Within RPBE, a Ge dangling bond with three Ge back-bonds in the near-interface region of Ge(111) covered by GeO<sub>2</sub> (0.9 Å into the Ge from interface 2, total charge 0, reaction: Ge• + H2 → Ge-H + H) (remark: one path at one site in one model; not checked against measurements) is found to have a ΔE of reaction, isolated reactants to isolated products of 1.72 eV.
a silicon dangling bond back-bonded to one silicon and two germanium atoms near the interface of HfO<sub>2</sub>/SiO<sub>2</sub> on Si<sub>0.75</sub>Ge<sub>0.25</sub>(001) biaxially strained to match silicon (0.6 Å into the Si0.75Ge0.25 from interface 4, the lower (001) face of Si0.75Ge0.25 against SiO2, total charge 0, reaction: Si• + HCl → Si-Cl + H) was studied in r²SCAN+rVV10 (remark: one path at one site in one model; not checked against measurements), where its ΔE of reaction, isolated reactants to isolated products equals 1.11 eV.
Within DFT (r2SCAN), a Si dangling bond (backed by three Si, a centre of the Pb family) near the interface of SiO2 on Si(110) (0.8 Å into the Si from interface 2, total charge 0, reaction: Si• + H2 → Si-H + H) (remark: one path at one site in one model; the same calculation in HSE06 missed its lab check) is found to have a ΔE of reaction, isolated reactants to isolated products of 1.34 eV.